First-principles data

compound & case & functional & remark & ¹¹⁵In quadrupole coupling C_Q (eQV_zz/h) [MHz] \\
\hline
glassy InGaZnO4 & In atom (bonded to 5 O and 1 H; to 6 O without the defect; 2.33 Å from the defect) at an O vacancy holding one H (charge -1; as H on metal; the missing O was bonded to 3 In and 1 Zn; nearest metals Zn at 1.6 Å, In at 1.9 Å, In at 2.4 Å, In at 2.4 Å and Ga at 3.5 Å) & HSE06 on r2SCAN geometries & such values missed their lab check, which had only other elements; a learned potential made the glass; metals trap two of the electrons, and in HSE06 such forms are almost never as stable as charge +1 & -196 \\